Simulation summary

- ordered W<sub>0.4</sub>Mo<sub>0.6</sub> (Fmmm): LDA calculated bandgap energy 0.00 eV
- matlockite-type BaFCl, (100) facet, thickness t = 6.6 Å: vdW-DF-cx electron affinity (EA) 0.37 eV
- Ba<sub>2</sub>FeTaO<sub>6</sub> (P4/mmm): HSE (remark: not the ground state) maximum local spin moment 4.236 μB
- ordered Cs<sub>0.5</sub>Rb<sub>0.5</sub>O (Imm2), (100) facet, thickness t = 4.2 Å: r²SCAN valence band maximum below the vacuum level 2.00 eV
- Ta<sub>2</sub>NbP<sub>3</sub> (Amm2), (010) facet, thickness t = 8.2 Å: GGA-PBEsol calculated bandgap energy 0.00 eV
- FeB-type ZrSi, (100) facet, thickness t = 13.9 Å: r²SCAN workfunction 2.55 eV
- ordered Ga<sub>0.8</sub>Al<sub>0.2</sub>As (Imm2), neutral vacancy on the arsenic sublattice (V<sub>As</sub>) (next to 1 Al and 3 Ga), 30-site supercell, all Δμ = 0 relative to the elemental phases: GGA-PBEsol (remark: doubtful) ΔE<sub>f</sub> 3.30 eV
- Ta<sub>2</sub>NbSi<sub>6</sub> (C222), (001) facet, thickness t = 13.1 Å: GGA-PBEsol average distance from each atom to its closest neighbor 2.575 angstrom, z<sub>max</sub> − z<sub>min</sub> of the slab's atomic positions 11.12 angstrom, min. internuclear distance 2.526 angstrom
- CaCd<sub>2</sub>As<sub>2</sub> (P-3m1), (11-20) facet, thickness t = 8.9 Å: MS2 (remark: doubtful: it includes the strain energy of another functional's geometry) surface energy σ 0.72 J/m²
- GaAlAs2, (11-20) film, about 8 Å thick ({110} on the underlying cubic axes), with P for the outermost As: GGA-PBEsol electron affinity (EA) 4.30 eV
- pyrite-type NiS2 (Pa-3), (110) surface, 3.9 Å film: revPBE valence band maximum below the vacuum level 5.34 eV
- ordered SnSe<sub>1.5</sub>S<sub>0.5</sub> (R-3m): PW91 (remark: doubtful: it includes the strain energy of another functional's geometry) enthalpy of formation -0.35 eV atom⁻¹